Simulation summary

free pair of neutral nickel and rubidium atoms, lowest state found, E(AB) − E(A) − E(B)
functional: scalar-relativistic r²SCAN
remark: not checked against measurements
interaction energy (2 Å apart): 0.148 eV
interaction energy (2.2 Å apart): -0.419 eV
interaction energy (2.4 Å apart): -0.991 eV